{"formula": "w-AlN", "case": "lithium–sulfur complex (Li_{Al}–S_{N}), charge 0, spin 1/2, about Cs symmetry, nucleus: Al with 4 N at 1.89 to 1.90 Å, 2.82 Å from the atom with the most spin", "xc": "HSE06", "quadrupole coupling constant C_Q(²⁷Al) [MHz]": 1.56, "η": 0.15, "atomic spin population (Voronoi partitioning) [electrons]": -0.003, "PAW-sphere s spin population of the atom [electrons]": 0.001, "integrated p spin density inside the atomic PAW sphere [electrons]": -0.002, "d contribution to the site's PAW-sphere spin magnetisation [electrons]": -0.001}
{"formula": "alpha-Al2O3", "case": "osmium atom occupying an aluminum lattice site, charge +2, spin 3/2, about C3 symmetry, nucleus: Al with 6 O at 1.82 to 2.03 Å, 3.6 Å from the atom with the most spin, mean of 3 alike", "xc": "PBEsol on HSE06 geometries", "quadrupole coupling constant C_Q(²⁷Al) [MHz]": 3.65, "atomic spin population (Voronoi partitioning) [electrons]": 0.006}
{"formula": "HfZrO4", "sg": "Pc", "case": "Al on Zr's site next to Al on Zr's site, polar orthorhombic phase, Hf and Zr in alternate (001) planes, charge -1, spin 1/2, about C1 symmetry, nucleus: Al with 5 O at 1.86 to 2.20 Å, part of the defect, 2.74 Å from the atom with the most spin", "xc": "PBEsol on HSE06 geometries", "remark": "this charge is never the stable one", "quadrupole coupling constant C_Q(²⁷Al) [MHz]": 6.59, "atomic spin population (Voronoi partitioning) [electrons]": -0.001}